Computed values

Q: What does r²SCAN give for Al5CuIrBa (Imm2)?
A: The quadrupole coupling size (Cu) is 4.33 MHz and the highest NQR line (Cu) is 2.26 MHz.